Simulation summary

N substituting for O near the a-HfO2/a-InGaZn4O7 interface, z = 6.5 Å into a-InGaZn4O7 (z = 0 at interface 2), bonding neighbors: 1 Ga, 1 In, 2 Zn by TASK (remark: one site in one model; a metastable level in HSE06; includes a wider rearrangement of the stack; not converged with the cell's size; an unsure charge correction; the same calculation in HSE06 missed its lab check) => +5/+4 trap level above the valence band edge of amorphous InGaZn4O7 1.16 eV
α-Al2O3 (R-3c), Ca on Al's site next to interstitial Cu, charge +1, spin 1/2, about C1 symmetry, nucleus: Ca with 6 O at 2.06 to 2.31 Å, part of the defect, 3.86 Å from the atom with the most spin by DD-PBE0 on HSE06 geometries => calcium-43 NQCC -4.12 MHz, site spin magnetisation (Voronoi-cell integration) 0.002 electrons
amorphous In-Zn mixed oxide with a molar In-to-Zn ratio of 1:5, Zn atom (neighbours O at 1.91, 1.94, 1.98 and 2.00 Å; nearest metal Zn at 2.87 Å; 5.08 Å from the defect) at an O vacancy with one H 2.0 Å away (charge 0; as H on metal; the missing O was bonded to 4 Zn; the metals nearest to the vacant site are Zn at 1.9 Å, Zn at 1.9 Å, Zn at 2.3 Å, Zn at 2.4 Å and Zn at 3.4 Å) by HSE06 on r2SCAN geometries (remark: not checked against measurements; a learned potential made the glass; it may ionize in a larger cell; the isotropic part lacks core polarization; this form is never the stable one in HSE06) => isotropic ⁶⁷Zn hyperfine coupling constant 19.0 MHz, smallest-magnitude principal component of the zinc-67 hyperfine interaction 17.7 MHz, ⁶⁷Zn hyperfine coupling Ayy (intermediate-magnitude principal value) 18.1 MHz, ⁶⁷Zn hyperfine principal value (largest in magnitude) 21.3 MHz
monoclinic zirconium dioxide, Cd replacing Zr, charge -1, spin 1/2, about C1 symmetry, nucleus: Zr with 7 O at 2.10 to 2.17 Å, 2.1 Å from the atom with the most spin by DD-PBE0 on HSE06 geometries (remark: this charge is never the stable one) => ⁹¹Zr nuclear quadrupole coupling constant (NQCC) -37.0 MHz, site spin magnetisation (Voronoi-cell integration) -0.018 electrons
V_In near the interface of coherently strained In0.5Ga0.5As on InP(001), d = 2.2 Å from interface 1 into In0.5Ga0.5As, NN: 4 As by HSE06 (remark: one site in one model; one charge is only metastable; a nearby site is lower; a lower state of another sort isn't counted; this method missed its lab check) => vertical charge transition level above the In0.5Ga0.5As VBM (charge -2 → -3) 0.69 eV, ionic relaxation energy in charge state -3 after a vertical transition from charge state -2 0.14 eV, vertical charge transition level above the In0.5Ga0.5As VBM (charge -3 → -2) 0.45 eV, ionic relaxation energy in charge state -2 after a vertical transition from charge state -3 0.10 eV, ΔQ = (Σ mi ΔR_i²)^½ between charge states -2 and -3 2.4 amu^½ Å
a free-standing (-111) film of 6 cation layers cut from monoclinic (P21/c) Hf0.5Zr0.5O2, Hf and Zr in alternate planes, bare, doped with 2 Lu for Hf and 1 O vacancy per 44 Å² cell, dopants in the second cation layer by r2SCAN+rVV10 (remark: this method missed its lab check; includes a move of the O vacancy to the surface) => Lu segregation energy relative to the film center, negative when favorable -0.564 eV per Lu
uncovered (110) face of molybdenum, C atom (bonded to H, 2 C and Hf; one of 7 alike) of intact adsorbed Hf(MeCp)2Me(OMe), surface coverage 0.65 nm⁻² by RPBE ΔSCF on r2SCAN+rVV10 geometries (remark: its lab check passed, but had no case like this; partly dissociated, with a bond stretched by over 18%; at best metastable, as a reacted form is lower) => C 1s core-level binding energy relative to EF (calibrated against one experimental peak) 284.71 eV
Si dangling bond (backed by two N and one O) with the Si replaced by Sb, near the Si4O5N2/Si(001) interface, distance from interface 1 into the amorphous Si4O5N2: 4.1 Å by r2SCAN (remark: one site in one model; one charge is only metastable; includes a wider rearrangement of the stack; the same calculation in HSE06 missed its lab check) => thermodynamic transition level ε(0/-1) relative to the Si valence band maximum 1.07 eV
ordered Hf0.5Zr0.5O2 (P21), interstitial Pt, alloy with an ordered atomic arrangement by HSE06 (remark: a further charge may be stable; a lower state may be missing; the guest may have taken a host atom's site; this method missed its lab check) => lower limit of the stable charge states -4 e
the gas-phase dissociative ionization e⁻ + Co(CO)(NO)(PMe3) → Co(CO)(NO) + PMe3⁺ + 2 e⁻ by B2GP-PLYP-D3(BJ)//ωB97X-D3(BJ) (remark: not checked against measurements) => thermodynamic threshold energy at 0 K 9.46 eV
amorphous In-Zn oxide (In:Zn = 1:1), O atom (bonded to 4 Zn; 3.35 Å from the defect) at interstitial H (charge -1; as a hydroxyl; nearest metals Zn at 2.5 Å, Zn at 2.6 Å, Zn at 2.7 Å, In at 2.9 Å and Zn at 3.2 Å) by HSE06 on r2SCAN geometries (remark: such values missed their lab check; a learned potential made the glass; it may ionize in a larger cell; metals trap two of the electrons, and in HSE06 such forms are almost never as stable as charge +1) => ¹⁷O quadrupole coupling C_Q (eQV_zz/h) 3.06 MHz
uncovered (0001) face of ruthenium, band of the rock of CH3 bonded to three Ru (2 modes per cell) at the reacting site before the step Me* → CH2* + H* (earlier: Me is adsorbed alone), cell covering 1.0 square nanometres by rev-vdW-DF2 (remark: not checked against measurements) => IR intensity per cell from the dynamic dipole normal to the surface 0.0 km/mol